Simulation summary

At the r2SCANh+SOC level, ThO2 (Fm-3m) (+2% biaxial strain in the (001) plane, other dimensions held) shows a computed minimum vertical band gap of 5.779 eV. Experimentally, unstrained ThO2 (Fm-3m) has a band gap of 5.5 eV (approximate).